| Crystal | System | Functional | Remark | Relaxation energy (charge +1, from the geometry of charge 0) [eV] | Huang Rhys factor (charge +1, from the geometry of charge 0) |
|---|---|---|---|---|---|
| alpha-quartz SiO$_2$ | vacancy–vacancy complex (V$_\text{O}$–V$_\text{Si}$), net spin 1 μB at charge +1 and 0 μB at charge 0 | r²SCAN | one charge is never the lowest (negative U); from an extrapolated curve; such values missed their lab check | 1.25 | 33 |